BaMg5Au2 (space group #71)
functional: r²SCAN
magnetic moment per atom: 0.00 μ_B/atom

zircon ScVO4
functional: HSE06+D3
magnetic moment per atom: 0.00 μ_B/atom

InSbS3 (space group #62)
functional: r2SCAN+rVV10
magnetic moment per atom: 0.00 μ_B/atom

KSrCu2Te4 (space group #107)
functional: r2SCAN+rVV10
magnetic moment per atom: 0.00 μ_B/atom

ErNiGa4 (space group #63)
functional: PBEsol
remark: 4f moments left out
magnetic moment per atom: 0.00 μ_B/atom

ZrSnO4 (space group #13)
functional: HSE06+D3
magnetic moment per atom: 0.00 μ_B/atom

CsMg4P3 (space group #123)
functional: HSE06
magnetic moment per atom: 0.00 μ_B/atom

LiSr2AlGe2 (space group Ibam)
functional: r2SCAN+rVV10
magnetic moment per atom: 0.00 μ_B/atom

Y2AsTe (space group #166)
functional: r²SCAN
magnetic moment per atom: 0.00 μ_B/atom

Rb2TiTeO6 (space group Fm-3m)
functional: r²SCAN
magnetic moment per atom: 0.00 μ_B/atom

AlGe3C3N (space group #6)
functional: r²SCAN
magnetic moment per atom: 0.00 μ_B/atom

ScCoGa5 (space group #123)
functional: r²SCAN
magnetic moment per atom: 0.00 μ_B/atom

CdInPSe (space group #31)
functional: r2SCAN+rVV10
magnetic moment per atom: 0.00 μ_B/atom

Mo2C (space group Pbcn)
functional: r²SCAN
magnetic moment per atom: 0.00 μ_B/atom

LaAuSn (space group #186)
functional: r²SCAN
magnetic moment per atom: 0.00 μ_B/atom

KCuTe2 (space group P4/nmm)
functional: r²SCAN
magnetic moment per atom: 0.00 μ_B/atom

Fe3AlSi2 (space group P-3m1)
functional: r²SCAN
magnetic moment per atom: 0.00 μ_B/atom

Bi2CdMnO6 (space group #15)
functional: r2SCAN+U
remark: the magnetic order is undecided
magnetic moment per atom: 0.30 μ_B/atom

Sr2SiO4 (space group #74)
functional: r²SCAN
magnetic moment per atom: 0.00 μ_B/atom

NpPt4Ag (space group #216)
functional: r2SCAN+rVV10
magnetic moment per atom: 0.00 μ_B/atom

α-quartz-type FePO4 (space group P3121)
functional: r²SCAN
magnetic moment per atom: 0.00 μ_B/atom

CaPd6Sn4 (space group #166)
functional: r2SCAN+rVV10
magnetic moment per atom: 0.00 μ_B/atom

huntite CaMg3(CO3)4
functional: r²SCAN
magnetic moment per atom: 0.00 μ_B/atom

Cr2VTe4 (space group #12)
functional: r2SCAN+rVV10
magnetic moment per atom: 1.29 μ_B/atom